{"formula": "Co2TiSi", "sg": "Fm-3m", "case": "double counting: fixed, kelvin: 600", "xc": "r2SCAN+DMFT at 600 K with a fixed double counting", "percentage of magnetic-ion-derived states at the poorer edge of the DMFT gap Eg, reported as 0 if Eg is zero or set by a wide band [%]": 0.00}
{"formula": "rhombohedral ThHfN2 (thorium hafnium nitride)", "sg": "R-3m, rhombohedral", "xc": "r2SCAN", "enthalpy of formation [eV atom⁻¹]": -1.81}
{"formula": "orthorhombic ordered InAs0.75P0.25", "sg": "Pmm2, orthorhombic", "case": "missing As atom", "xc": "the study of a defect in DD-RSH-CAM (in r2SCAN+rVV10's lattice)", "EC − ED (DD-RSH-CAM) [eV]": 0.01}
{"formula": "PdCr2O6", "sg": "Pnnm", "case": "neutral O vacancy, O-rich", "xc": "r2SCAN", "ΔEf [eV]": 1.86}